{"formula": "Au1 Cu5", "sg": "Cm", "xc": "r²SCAN", "avg. Bader charge (Cu) [e]": 0.09, "avg. Bader charge (Au) [e]": -0.45}
{"formula": "O5 Pb3 S1", "sg": "Cmc2_1", "xc": "r2SCAN+rVV10", "S-site V_zz [×10²¹ V/m²]": -19.7, "S-site field-gradient asymmetry parameter": 0.06, "magnitude of the S quadrupole coupling constant [MHz]": 33.1, "highest S NQR frequency [MHz]": 16.6}
{"formula": "Y2In2Ga", "sg": "C2/m", "xc": "r²SCAN", "absorptive part of the interband relative permittivity at 0.5 eV": 67, "absorptive part of the interband relative permittivity at 0.75 eV": 30, "absorptive part of the interband relative permittivity at 1 eV": 27, "absorptive part of the interband relative permittivity at 1.25 eV": 23, "absorptive part of the interband relative permittivity at 1.5 eV": 18, "absorptive part of the interband relative permittivity at 2 eV": 21}
{"formula": "Ge2SiAs3", "sg": "C2/m", "xc": "r2SCAN+rVV10", "effective mass of electrons [m₀]": 0.45}
{"formula": "Al2B12H12", "sg": "Fm-3", "xc": "r²SCAN", "electron DOS mass m_de [m₀]": 2.6, "CB effective density of states at 300 K [cm⁻³]": 1e+20, "energy separation between the two lowest conduction bands [eV]": 0.07, "m_h [m₀]": 0.83, "valence-band density-of-states effective mass [m₀]": 0.82, "N_V (300 K) [cm⁻³]": 1.9e+19}
{"formula": "Co1 Te2 Ti6", "sg": "P-62m", "xc": "r²SCAN", "absorptive part of the interband relative permittivity at 3 eV": 23, "absorptive part of the interband relative permittivity at 5 eV": 7.6}
{"formula": "CaPdAg", "sg": "Imma", "xc": "r²SCAN", "width of the hyperbolic frequency range [eV]": 0.00, "avg. Im ε_inter for λ from 800 to 2500 nm": 35}
{"formula": "Fe1 Ga4 Rh1 Sc2", "sg": "Amm2", "xc": "r²SCAN", "avg. Bader charge (Sc) [e]": 1.56, "avg. Bader charge (Fe) [e]": -0.42, "avg. Bader charge (Rh) [e]": -1.27, "avg. Bader charge (Ga) [e]": -0.36}
{"formula": "Al1 N1 Ni1 O1", "sg": "P4/nmm", "xc": "r²SCAN", "Ni-site V_zz [×10²¹ V/m²]": -5.21, "Ni-site field-gradient asymmetry parameter": 0.00, "magnitude of the Ni quadrupole coupling constant [MHz]": 20.4, "highest Ni NQR frequency [MHz]": 10.2, "Al-site V_zz [×10²¹ V/m²]": -2.61, "Al-site field-gradient asymmetry parameter": 0.00}
{"formula": "In1 Ir2 La2", "sg": "P4/mbm", "xc": "r²SCAN", "In 5s orbital occupancy per atom": 1.2, "barycentre of the filled part of the In 5s band referenced to the Fermi energy [eV]": -5.68, "In 5p orbital occupancy per atom": 2.0, "barycentre of the filled part of the In 5p band referenced to the Fermi energy [eV]": -2.38}
{"formula": "Bi4 Ca12 N3 S1", "sg": "Im-3m", "xc": "r2SCAN+rVV10", "Re ε_r at 633 nm wavelength": 10, "ε_2 at 633 nm": 1.6}
{"formula": "Rh2 Si3 Y2", "sg": "Cmcm", "xc": "r²SCAN", "L*": 73, "a* (CIELAB colour)": 4, "b*": 1, "chroma in the CIE L*a*b* colour space": 4}